Computed values

At the r2SCAN+rVV10 level, interstitial Fe in MgZnSe2 (P-4m2) (an ordered alloy) (remark: a lower state may be missing) shows an unpaired-spin count for q = +3 of 5, an unpaired-spin count for q = +2 of 4, an unpaired-spin count for q = +1 of 3, an unpaired-spin count for q = 0 of 2, a Fe local moment for q = +3 (PAW sphere) of 3.62 μB and a Fe local moment for q = +2 (PAW sphere) of 3.34 μB.